{"compound": "Mo1 Pd3 Pt4", "space_group": "I4/mmm", "method": "r2SCAN", "site moments (Mo) [μB]": 0.39}
{"compound": "Ba1 Co4 Sn12", "space_group": "Im-3", "method": "r2SCAN", "states at the Fermi level [per eV per atom]": 0.46}
{"compound": "C10H14ClMnN5O5", "space_group": "P-1", "method": "r2SCAN+rVV10", "magnetic moment [μB per atom]": 0.00}
{"compound": "Co2 Gd2 Hg1", "space_group": "Cmmm", "method": "r2SCAN", "magnetisation [T]": 1.41, "spin polarisation at Fermi level [%]": 31}
{"compound": "KH2C10O8S4", "space_group": "P-1", "method": "r2SCAN", "states at the Fermi level per eV per atom of its element (H 1s)": 0.00, "states at the Fermi level per eV per atom of its element (C 2p)": 0.085, "states at the Fermi level per eV per atom of its element (O 2p)": 0.010, "states at the Fermi level per eV per atom of its element (S 3p)": 0.38}
{"compound": "Cd3 Zr5", "space_group": "P4/mmm", "method": "r2SCAN", "electrons per atom (filled shells, Zr 4d)": 3.3, "band centre from the Fermi level (filled shells, Zr 4d) [eV]": -1.43, "electrons per atom (filled shells, Cd 4d)": 9.9, "band centre from the Fermi level (filled shells, Cd 4d) [eV]": -8.93}
{"compound": "Cr3 In1 S5", "space_group": "C2/m", "method": "r2SCAN", "Curie Weiss temperature [K]": 28}
{"compound": "Y3Cu2In", "space_group": "P4/mmm", "method": "r2SCAN", "nearest neighbours (Y–Cu) [Å]": 3.00, "nearest neighbours (Y–In) [Å]": 3.27}
{"compound": "Ba1 Cu1 O5 Ru1", "space_group": "C2/c", "method": "r2SCAN+U", "electrons per atom (filled shells, O 2p)": 5.0, "band centre from the Fermi level (filled shells, O 2p) [eV]": -3.25}
{"compound": "Ir3 Sb4 Sr2 Zn1", "space_group": "P-4m2", "method": "r2SCAN", "nearest neighbours (Ir–Sb) [Å]": 2.63, "nearest neighbours (Zn–Sb) [Å]": 2.71, "nearest neighbours (Sr–Sb) [Å]": 3.49}
{"compound": "ScCo2SiC", "space_group": "Cmcm", "method": "r2SCAN", "elastic constant (C44) [GPa]": 63.7, "elastic constant (C55) [GPa]": 125, "elastic constant (C66) [GPa]": 82.4}
{"compound": "Ca1 O48 P12 Sr1 Zr8", "space_group": "P-1", "method": "HSE06", "computed band gap with spin-orbit coupling [eV]": 6.29}